Within r2SCAN molecular dynamics, one impact of a neutral 25 eV F atom on clean Si(100)-p(2×2) with buckled dimers (perpendicular incidence, nominal impact point 0.1 Å from the topmost Si, incidence axis 0.10 Å from Si in the top layer and 1.82 Å from Si 1.4 Å below that layer, T_s = 0 K, depth zero at the host's topmost atom and increasing into the bulk) (remark: the pseudopotentials make the closest collision's repulsion too low; the slab is thin for this impact; one trajectory, not a mean) is found to have a depth of the projectile (at 39.8 fs) of -1.59 Å.